When In4ZnCdO8 [R3m] is calculated with HSE06, the average volume per atom is 13.2 Å³/atom.
When NaCdIrH6 [F-43m] is calculated with PET-MAD-S 1.6 (machine-learned potential) (remark: without LO-TO splitting), the highest phonon wavenumber at q = 0 (without LO–TO splitting) is 2080 cm^-1.
When ZnCoZrSc [P4mm] (shear strain of +4.5% between the [001] and [100] directions) is calculated with r2SCAN (remark: doubtful: two programs disagree under PBEsol), the magnetization M is 0.20 μ_B/atom.
We ran Stillinger-Weber (force field) on ordered HgSe0.75Te0.25 [R3m] (biaxially strained by -2.4% in the (11-20) plane) (remark: without LO-TO splitting) and found that its highest phonon wavenumber at q = 0 (without LO–TO splitting) is 217 cm^-1.